First-principles data

Calculations on Ag1 Bi2 Zr6 (space group P-62m) with r2SCAN yield a mean Bader charge (Zr) of 0.93 e, a mean Bader charge (Ag) of -2.12 e and a mean Bader charge (Bi) of -1.73 e.
With r²SCAN+U, we obtain for AgMnPuO6 (space group P-31c) a mean Bader charge (Ag) of 0.93 e, a mean Bader charge (Mn) of 1.96 e, a mean Bader charge (Pu) of 2.72 e and a mean Bader charge (O) of -0.93 e.
With r2SCAN, we obtain for Mn2NiPtN (space group P4/mmm) a mean Bader charge (Mn) of 1.13 e, a mean Bader charge (Ni) of 0.43 e, a mean Bader charge (Pt) of -1.21 e and a mean Bader charge (N) of -1.48 e.
Calculations on Sr2Ni12P7 (space group P-6) with r2SCAN yield a mean Bader charge (Sr) of 1.30 e, a mean Bader charge (Ni) of 0.14 e and a mean Bader charge (P) of -0.60 e.
With r²SCAN+rVV10, we obtain for La1 Se5 Sr4 (space group I4/mmm) a mean Bader charge (Sr) of 1.48 e, a mean Bader charge (La) of 1.63 e and a mean Bader charge (Se) of -1.51 e.
With r2SCAN, we obtain for Ga3 La2 Ni1 (space group Fmmm) a mean Bader charge (La) of 1.47 e, a mean Bader charge (Ni) of -0.76 e and a mean Bader charge (Ga) of -0.73 e.
With r²SCAN+U, we obtain for K4 La1 Np3 O12 (space group C2/m) a mean Bader charge (K) of 0.86 e, a mean Bader charge (La) of 2.18 e, a mean Bader charge (Np) of 2.79 e and a mean Bader charge (O) of -1.16 e.
With r2SCAN, we obtain for As1 Ni1 Zr1 (space group Pnma) a mean Bader charge (Zr) of 1.49 e, a mean Bader charge (Ni) of -0.34 e and a mean Bader charge (As) of -1.15 e.
Calculations on Ti5Zn (space group P-62m) with r2SCAN yield a mean Bader charge (Ti) of 0.24 e and a mean Bader charge (Zn) of -1.22 e.
Calculations on Al4 C4 Ce1 (space group I4/m) with r2SCAN yield a mean Bader charge (Ce) of 1.85 e, a mean Bader charge (Al) of 2.37 e and a mean Bader charge (C) of -2.83 e.
With r²SCAN+rVV10, we obtain for zirconium triselenide (space group P2_1/m) a mean Bader charge (Zr) of 1.97 e and a mean Bader charge (Se) of -0.66 e.
Calculations on Ti6Rh2Al (space group C2/m) with r2SCAN yield a mean Bader charge (Ti) of 0.66 e, a mean Bader charge (Rh) of -2.16 e and a mean Bader charge (Al) of 0.33 e.
Calculations on Bi6 Fe1 Nb3 O18 (space group P1) with r²SCAN+U yield a mean Bader charge (Bi) of 1.99 e, a mean Bader charge (Fe) of 1.93 e, a mean Bader charge (Nb) of 2.83 e and a mean Bader charge (O) of -1.24 e.
With r2SCAN, we obtain for Au4 La1 Sc1 Zn2 (space group R-3m) a mean Bader charge (La) of 1.67 e, a mean Bader charge (Sc) of 1.67 e, a mean Bader charge (Au) of -1.02 e and a mean Bader charge (Zn) of 0.38 e.
With r²SCAN+rVV10, we obtain for C2F4 (space group P21/c) a mean Bader charge (C) of 1.33 e and a mean Bader charge (F) of -0.67 e.
Calculations on C16H10CuN12 (space group P-1) with r²SCAN+rVV10 yield a mean Bader charge (Cu) of 1.22 e, a mean Bader charge (C) of 0.71 e, a mean Bader charge (N) of -1.19 e and a mean Bader charge (H) of 0.18 e.
With r²SCAN+U, we obtain for Cl6 K1 Pu1 Tl1 (space group Cc) a mean Bader charge (K) of 0.89 e, a mean Bader charge (Tl) of 0.81 e, a mean Bader charge (Pu) of 2.28 e and a mean Bader charge (Cl) of -0.66 e.
With r2SCAN, we obtain for Ag1 Al6 Ca2 (space group C2/m) a mean Bader charge (Ca) of 1.31 e, a mean Bader charge (Ag) of -1.78 e and a mean Bader charge (Al) of -0.14 e.
With r2SCAN, we obtain for K2 O6 Ru1 U1 (space group Fm-3m) a mean Bader charge (K) of 0.84 e, a mean Bader charge (U) of 2.91 e, a mean Bader charge (Ru) of 1.95 e and a mean Bader charge (O) of -1.09 e.
Calculations on Mo1 Pd1 Pt6 (space group P4/mmm) with r2SCAN yield a mean Bader charge (Mo) of 1.33 e, a mean Bader charge (Pd) of 0.10 e and a mean Bader charge (Pt) of -0.24 e.
Calculations on Au2 Ga2 Y1 Zn1 (space group P-3m1) with r2SCAN yield a mean Bader charge (Y) of 1.76 e, a mean Bader charge (Au) of -1.23 e, a mean Bader charge (Zn) of 0.42 e and a mean Bader charge (Ga) of 0.14 e.
With r2SCAN, we obtain for Ba1 Br1 F5 Pb2 (space group P4/nmm) a mean Bader charge (Ba) of 1.75 e, a mean Bader charge (Pb) of 1.50 e, a mean Bader charge (Br) of -0.73 e and a mean Bader charge (F) of -0.80 e.
Calculations on Ag2 F6 Ru1 (space group C2/m) with r2SCAN yield a mean Bader charge (Ag) of 0.84 e, a mean Bader charge (Ru) of 2.19 e and a mean Bader charge (F) of -0.65 e.
With r2SCAN, we obtain for Al3 La1 Pt2 (space group P6/mmm) a mean Bader charge (La) of 1.53 e, a mean Bader charge (Pt) of -2.76 e and a mean Bader charge (Al) of 1.33 e.